Te$_{3}$Se$_{4}$ (space group C2/m, monoclinic) was studied in rVV10, where its DOS near E$_{F}$ (about ±0.4 eV) equals 0.271 states/eV per atom. Ti$_{2}$PdN(11$\bar{2}$0) surface (space group P6$_{3}$/mmc, hexagonal) (5.9-Å-thick slab) was studied in HSE06 hybrid DFT, where its DOS near E$_{F}$ (about ±0.2 eV) equals 0.607 states/eV per atom. A neutral Ni monovacancy (site 1 of 3) in La$_{2}$Ni$_{4}$AuSb$_{3}$ (space group P$\bar{4}$m2, tetragonal) (supercell size: 30 atoms) was studied in r2SCAN meta-GGA, where its mean radial displacement of the defect's first coordination shell (positive outward) equals 0.016 Å and its largest displacement of a host atom equals 0.093 Å. Within WC, InAlSeS (space group Cm) is found to have a DOS near E$_{F}$ (about ±0.4 eV) of 0.091 states/eV per atom. Y$_{5}$SnSe$_{4}$ (space group I4/m, tetragonal) was studied in r2SCAN meta-GGA, where its volume equals 25.3 Å³/atom. Within DFT (PBEsol), Na substituting for Sr in Ba4SrCa3 (space group P4/mmm) (1 in 4) is found to have a substitution energy of 0.07 eV. Within PBEsol+SOC, a film with its surfaces parallel to the (0001) planes of Fe$_{2}$Co$_{3}$ (slab thickness ca. 10 Å, Miller indices {111} in the underlying cubic lattice, Ni substitution at the outermost Fe positions) is found to have a calculated E$_{g}$ of 0.00 eV. Within vdW-DF-C09, ordered Hf$_{0.5}$Ti$_{0.25}$Zr$_{0.25}$O$_{2}$ (space group I$\bar{4}$, tetragonal) is found to have a calculated width of the largest electronic gap close to E$_{F}$ of 3.454 eV and a calculated energy gap between occupied and unoccupied states of 3.454 eV. Within HSE06 hybrid DFT, BeZn$_{4}$Se$_{3}$Te$_{2}$(1 0 0) surface (space group Imm2, orthorhombic) (6.1-Å-thick slab) is found to have an IP of 5.79 eV. Within MACE-MPA-0 (machine-learned potential), the (0 0 1) surface plane of Ca$_{2}$SiO$_{4}$ (dicalcium silicate) (space group C2/c, monoclinic) (8.9-Å-thick slab) is found to have a surface energy γ of 0.73 J/m2. B19 WIr (space group Pmma) was studied in r²SCAN+rVV10 (remark: doubtful: it includes the strain energy of another functional's geometry), where its enthalpy of formation equals -0.30 eV atom⁻¹. Within r²SCAN+D3(BJ)-ATM, Sc8CAs3S3 (space group R-3m) is found to have a DOS near E$_{F}$ (about ±0.4 eV) of 0.503 states/eV per atom. Within OFR2, the (110) surface of CaZn2Al2 (space group P4/nmm) (4.1 Å film) is found to have a DOS near E$_{F}$ (about ±0.2 eV) of 0.535 states/eV per atom. Within HSE06 hybrid DFT, neutral Ge on the Si site (site 2 of 3) in ordered Sn$_{0.375}$Ge$_{0.4375}$Si$_{0.1875}$ (space group Pm, monoclinic) (supercell size: 32 atoms) is found to have a calculated energy gap between occupied and unoccupied states of 0.000 eV. Within DFT (PBEsol), Zr$_{4}$Zn$_{3}$Al(1 1 0) surface (space group P4/mmm, tetragonal) (4.3-Å-thick slab) is found to have a vacuum work function of 3.71 eV. PdAu$_{4}$Ag$_{3}$(1 0 0) surface (space group I4/mmm, tetragonal) (4.0-Å-thick slab) was studied in r²SCAN+SOC (remark: doubtful), where its vacuum work function equals 4.89 eV. Within r2SCAN meta-GGA, In$_{3}$Au$_{6}$Bi$_{2}$Sb (space group Cm, monoclinic) is found to have a ρ of 11.89 g/cc, an average nearest-neighbor distance ⟨d$_{NN}$⟩ of 2.820 Å, a cell length a of 7.167 Å, a cell length b of 12.33 Å, a unit-cell parameter c of 6.969 Å and a conventional unit-cell parameter β of 110.4 °. Within vdW-DF3-opt2, Sn on the Mg site (next to 3 Ga, 2 Mg and 3 Zn) in Mg$_{10}$Zn$_{3}$Ga$_{3}$ (space group P$\bar{6}$2m, hexagonal) (1 in every 20 substituted) (remark: doubtful: it includes the strain energy of another functional's geometry) is found to have a substitution energy of 0.33 eV. A two-dimensional crystal of RuS (ruthenium monosulfide) was studied in HISS, where its DOS near E$_{F}$ (about ±0.4 eV) equals 0.191 states/eV per atom. Within HISS, ZnPb$_{3}$Se$_{4}$ (space group Pm$\bar{3}$m, cubic) is found to have a volume of 26.9 Å³/atom. N on the C site (next to 6 Nb) in TiNbCAs (space group P$\bar{3}$m1, trigonal) (1 in every 8 substituted) was studied in OFR2, where its DOS near E$_{F}$ (about ±0.4 eV) equals 0.306 states/eV per atom. MgZrZn2 (space group P4/mmm) was studied in MACE-MPA-0 (machine-learned potential), where its Hill shear modulus equals 37.99 GPa, its Hill-averaged Young's modulus equals 95.61 GPa, its stiffness matrix element C11 equals 91.80 GPa, its stiffness matrix element C12 equals 48.32 GPa, its stiffness matrix element C13 equals 54.42 GPa and its stiffness matrix element C33 equals 96.77 GPa. Within DFT-LDA, ordered Hf$_{2}$Sn$_{0.5}$Ge$_{0.5}$(1 0 1) surface (space group P4/mcc, tetragonal) (6.3-Å-thick slab) is found to have a DOS near E$_{F}$ (about ±0.2 eV) of 0.907 states/eV per atom. Within DFT (PBEsol), Sb on the Cr site in WMo$_{2}$Cr (space group F$\bar{4}$3m, cubic) (1 in every 8 substituted) (remark: doubtful) is found to have a net μ$_{spin}$ per cell of 0.001 Bohr magnetons and a largest atomic spin magnetic moment of 0.000 Bohr magnetons. A neutral Y-on-Sb antisite (site 2 of 3) in Y6AsSb5 (space group C2/m) (36-atom cell, from the pure elements) was studied in MACE-MPA-0 (machine-learned potential), where its E$_{f}$ equals 3.99 eV. Within DFT (PBEsol), Sc$_{2}$ZrNi$_{4}$Si$_{4}$ (space group Immm, orthorhombic) is found to have a bulk modulus of 164 GPa. Within r2SCAN meta-GGA, ScZr$_{4}$N$_{5}$(1 1 0) surface (space group I4/m, tetragonal) (5.1-Å-thick slab) (remark: doubtful) is found to have a vacuum work function of 2.32 eV. Fe substituting for Rh in BaRh2P2 (space group I4/mmm) (1 in 10) was studied in MACE-MPA-0 (machine-learned potential), where its substitution energy equals 0.35 eV. Within HSE06 hybrid DFT, Mg$_{2}$HfZn$_{3}$ (space group P4/mmm, tetragonal) (remark: doubtful: it includes the strain energy of another functional's geometry) is found to have an enthalpy of formation of -0.11 eV atom⁻¹. Within r2SCAN meta-GGA, Y$_{4}$ScAs$_{5}$(1 0 0) surface (space group I4/m, tetragonal) (9.0-Å-thick slab) is found to have an average nearest-neighbor distance ⟨d$_{NN}$⟩ of 2.759 Å, a film thickness (nucleus to nucleus) of 8.461 Å and a smallest interatomic separation of 2.612 Å. Ba on the Sr site (site 1 of 2) in α-strontium metasilicate (space group C2/c, monoclinic) (1 in every 6 substituted) was studied in HSE06 hybrid DFT (remark: doubtful: it includes the strain energy of another functional's geometry), where its substitution energy equals 0.19 eV. Within HISS, Cu$_{3}$AlS$_{4}$ (space group I$\bar{4}$2m, tetragonal) is found to have a DOS near E$_{F}$ (about ±0.4 eV) of 0.500 states/eV per atom.